At the optB88-vdW level, CsTlSe (P4/nmm) shows an atomic volume of 39 Å^3/atom. At the r²SCAN+D3(BJ) level, HfTiS4 (C2/m) shows an atomic volume of 21 Å^3/atom. According to DFT-PBEsol, TlInAl2Po4 (I422) has an atomic volume of 31 Å^3/atom. At the HSE06+D3(BJ) level, CH2N4 (P1) shows an atomic volume of 10 Å^3/atom.